Computed values

Within LDA (VWN), AlRuBi2O6 (No. 148) (biaxially strained by +1.5% in the (0001) plane) is found to have a DOS near EF (about ±0.2 eV) of 0.490 states/eV per atom, a spin polarization near the Fermi level of -81.55 % and a largest local magnetic moment (spin contribution) of 0.662 Bohr magnetons.
Within DFT (PBEsol), Cu6GeWSe8 (No. 216) is found to have a formation energy from the elements of -0.27 eV/atom.
Within r2SCAN meta-GGA, ReRh3As4 (No. 6) is found to have a ρ of 10.53 g/cm³, an average nearest-neighbor distance of 2.447 angstrom, a unit-cell parameter a of 5.685 angstrom, a b-axis length of 3.527 angstrom, a unit-cell parameter c of 6.252 angstrom and a lattice parameter β (conventional cell) of 90.65 °.
Al2SSeTe (No. 1) (62% unlike-species pairs, P1 ordering) was studied in DFT (PBEsol) (remark: doubtful: it relaxed to a cell whose proportions differ from the given one's by over 8%), where its volume per atom equals 25.9 A^3/atom.
Al3Bi2P3S3 (No. 25) was studied in DFT-LDA (remark: doubtful: it includes the strain energy of another functional's geometry), where its formation energy from the elements equals -0.35 eV/atom.
tetradymite-type Bi2Te2Se (-1.5% axial strain in the [1-100] direction) was studied in DD-r²SCANH, where its calculated band gap Eg equals 0.70 eV. In the lab, unstrained Bi2Te2Se (R-3m) shows a band gap of 0.29 eV (maximum of Bi2Te3-Bi2Se3 alloy series, near this composition).
LaPt4CuGa2 (R-3m) was studied in DFT (PBEsol), where its formation energy from the elements equals -0.70 eV/atom.
ordered Cd0.8Mg0.2Se (No. 82) was studied in MACE-MPA-0 (machine-learned potential), where its Hill-averaged shear modulus GH equals 13.49 GPa, its E_Hill equals 36.34 GPa, its elastic constant C11 equals 54.10 GPa, its elastic constant C12 equals 30.12 GPa, its elastic constant C13 equals 34.72 GPa and its elastic constant C33 equals 49.69 GPa.
La5Ag4Sn (P4/mmm) (on the lattice of La5Ag4Al) was studied in r2SCAN meta-GGA, where its DOS near EF (about ±0.2 eV) equals 0.934 states/eV per atom.
Co4WNb5 (No. 123) was studied in DFT (PBEsol), where its lowest zone-center optical phonon frequency (negative if imaginary) equals 34.60 1/cm.
GeBiSbTe4 (No. 8) was studied in r²SCAN+rVV10, where its unit-cell parameter a equals 28.90 angstrom, its b-axis length equals 4.263 angstrom, its unit-cell parameter c equals 7.399 angstrom, its ρ equals 6.681 g/cm³, its average nearest-neighbor distance equals 2.978 angstrom and its lattice parameter β (conventional cell) equals 94.81 °.
Within r²SCAN+SOC, Cu2InRh (No. 25) (lattice fixed to that of RhAgCu2) is found to have a calculated band gap Eg of 0.00 eV.
CuPd2Hf (No. 123) was studied in LAK, where its DOS near EF (about ±0.2 eV) equals 0.767 states/eV per atom and its avg. Fermi velocity vF equals 3.027 10⁵ m/s.
Within HSE06 hybrid DFT, Hg2Zn3S5 (R3m) is found to have a unit-cell parameter a of 3.960 angstrom, a unit-cell parameter c of 49.17 angstrom, a ρ of 5.650 g/cm³, an average nearest-neighbor distance of 2.389 angstrom, a shortest bond length from S to its first coordination sphere of 2.334 angstrom and a d_max from S to its first coordination shell of 2.529 angstrom.
Within sX-LDA, Zr3S3Se2Te (No. 156) is found to have a calculated band gap Eg of 0.00 eV.
Li2GeTe3 (No. 44) was studied in r2SCAN meta-GGA, where its volume per atom equals 30.3 A^3/atom.